Compound  System  Functional  Remark  Zn 1s binding energy shift in the initial-state approximation, relative to the Zn mean in the pristine film [eV]  Defect-induced initial-state shift in the Zn 1s binding energy of the same atom [eV]
amorphous InGaZnO4 quenched at 270 K/ps  Zn atom (bonded to 3 O and 1 H; to 4 O without the defect; 1.66 Å from the defect) at an O vacancy holding one H (charge -1; as H on metal; the missing O was bonded to 1 In and 3 Zn; nearest metals In at 1.6 Å, In at 1.8 Å, Zn at 2.0 Å, Zn at 3.6 Å and In at 3.9 Å)  r²SCAN  not checked against measurements; a learned potential made the glass; metals trap two of the electrons, and in HSE06 such forms are almost never as stable as charge +1; includes a lasting rearrangement of the glass; without the cell's charged background, about 0.2 eV higher per unit of positive charge; with the core hole its sign may differ  0.62  0.40